YF3 (yttrium fluoride) (P-3c1, no. 165) was studied in r2SCAN meta-GGA, where its elastic constant C11 equals 215 GPa, its elastic constant C12 equals 104 GPa, its elastic constant C13 equals 83.0 GPa, its elastic constant C33 equals 265 GPa, its elastic constant C44 equals 51.4 GPa and its elastic constant C14 equals -2.8 GPa.
Ag2NpS4Tl2 (C2/m, no. 12) was studied in r2SCAN meta-GGA, where its Np-site μ_spin magnitude (incl. SOC) equals 2.82 Bohr magnetons and its net spin moment with SOC equals 2.86 μB per formula unit.